{"compound": "pristine Ir(111)", "system": "Ti atom (bonded to 4 F, and to Ir of the surface) of intact adsorbed TiF4, surface coverage 0.98 nm⁻²", "method": "r²SCAN+rVV10", "shortest bond length Ti-F [Å]": 1.77, "longest bond length Ti-F [Å]": 1.97, "bond length Ti-Ir (to the surface) [Å]": 2.48, "height above the adsorbate-free surface's top heavy atom [Å]": 2.4}
{"compound": "clean NiAl(110) slab", "system": "Ti atom (bonded to 4 F, and to Ni of the surface) of intact adsorbed TiF4, surface coverage 1.08 nm⁻²", "method": "r²SCAN+rVV10", "shortest bond length Ti-F [Å]": 1.77, "longest bond length Ti-F [Å]": 2.00, "bond length Ti-Ni (to the surface) [Å]": 2.24, "height above the adsorbate-free surface's top heavy atom [Å]": 2.0}
{"compound": "pristine Rh(111)", "system": "Ti atom (bonded to 4 F, and to Rh of the surface) of intact adsorbed TiF4, surface coverage 1.01 nm⁻²", "method": "r²SCAN+rVV10", "shortest bond length Ti-F [Å]": 1.76, "longest bond length Ti-F [Å]": 1.92, "bond length Ti-Rh (to the surface) [Å]": 2.40, "height above the adsorbate-free surface's top heavy atom [Å]": 2.2}